crystal	space group	case	theory	remark	result
Ag2PdAuSn2	P4/nmm	-	PBEsol	-	bulk modulus 110 GPa
Sc5SeS4	R-3m	-	MACE-MPA-0 (machine-learned potential)	-	stiffness matrix element C44 74.88 GPa; polycrystalline Poisson's ratio ν (Hill average) 0.256; isotropic aggregate V$_{P}$ 6.487 km s⁻¹; S-wave velocity of the polycrystalline material 3.715 km s⁻¹; elastic Debye temperature θ$_{D}$ 467.3 K
Cu$_{2}$AlGaSSe$_{3}$	P1, no. 1	-	AM05	-	orientationally averaged effective hole mass (harmonic average) 0.355 m_e
Fe5Pt6Mn	Cmmm	-	PET-OMat-S (machine-learned potential)	without LO-TO splitting	highest Γ-point phonon frequency 246 cm^-1
Cs$_{4}$TaV$_{3}$N$_{8}$	P$\bar{4}$m2, no. 115	-	HSE06	-	theoretical direct band gap 1.579 eV
SrPdIn	P$\bar{6}$2m, no. 189	-	PBEsol	-	cell parameter a 7.534 Å; c-axis lattice parameter 4.399 Å; crystallographic density D$_{x}$ 7.115 g/cm³; average nearest-neighbour interatomic distance 2.958 Å
AlB2-type hafnium diboride	P6/mmm, no. 191	+3% axial strain in the [0001] direction	AM05	without LO-TO splitting	highest Γ-point phonon frequency 860 cm^-1
inverse spinel magnesium orthotitanate	Imma, no. 74	+3% isotropic strain within the (010) plane	PBEsol	-	m$_{e}$* 1.27 m_e
MoCoNiSi$_{6}$	Imm2, no. 44	-	r2SCAN	-	V/N 13.7 Å³/atom
YIn$_{4}$	P2$_{1}$/m, no. 11	-	LDA	-	DOS within ~0.2 eV of E$_{F}$ 0.419 states/eV per atom
Li$_{8}$Pb	I4/mmm, no. 139	cell parameters taken from Li$_{8}$Ge	PBEsol	-	DOS within ~0.2 eV of E$_{F}$ 0.380 states/eV per atom; stiffness matrix element C11 49.59 GPa; stiffness matrix element C12 4.15 GPa; stiffness matrix element C13 19.81 GPa; stiffness matrix element C33 47.35 GPa; stiffness matrix element C44 15.92 GPa
CaSnBi2O8	Immm	-	MACE-MPA-0+D3(BJ) (machine-learned potential)	-	S-wave velocity of the polycrystalline material 2.530 km s⁻¹; elastic Debye temperature θ$_{D}$ 348.1 K
CaYPt$_{2}$Ga	Imm2, no. 44	-	r2SCAN	-	E$_{form}$ -1.10 eV atom⁻¹
C$_{8}$H$_{21}$NO$_{4}$Se	P$\bar{1}$, no. 2	-	rVV10	-	V/N 8.3 Å³/atom
SrPb$_{2}$N$_{2}$	P$\bar{3}$m1, no. 164	-	r2SCAN	-	stiffness matrix element C33 31.78 GPa; stiffness matrix element C44 12.01 GPa; polycrystalline Poisson's ratio ν (Hill average) 0.241; isotropic aggregate V$_{P}$ 2.884 km s⁻¹; S-wave velocity of the polycrystalline material 1.684 km s⁻¹; elastic Debye temperature θ$_{D}$ 201.3 K
InGeS$_{3}$	P$\bar{3}$1m, no. 162	-	PBEsol+D3(BJ)	-	m$_{e}$* 0.16 m_e